## Sc₃BC₃ (space group P4/mmm)
DFT (PBEsol) results
mean density of states in a window of roughly ±0.2 eV centred on E_F: 0.307 states/eV per atom